Calculated properties

Crystal & Space group & Case & Theory & Remark & Result & measured \\
\hline
B3 AlP (110) & - & slab thickness = 3.9 Å & r2SCAN+D3(BJ) & - & computed direct band gap 2.819 eV & bulk AlP (zincblende, F-43m): smallest direct gap = 3.62 eV (300 K, excitonic gap, photoluminescence) \\
Sc2AlN3 (110) & I4/mmm & slab thickness = 11.0 Å & PBE & - & computed band gap 0.73 eV & - \\
Li2O (111) & Fm-3m & slab thickness = 13.2 Å & MS2 & doubtful: it includes the strain energy of another functional's geometry & surface energy 0.62 J m-2 & - \\
VPtSe2Te2 & Cm & 2D form, number of layers: 2 & vdW-DF-cx & - & electronic density of states near the Fermi level (within about 0.2 eV) 0.536 states/eV per atom; spin polarization near the Fermi level 51.24 %; largest local spin magnetic moment μ_spin 1.012 Bohr magnetons & - \\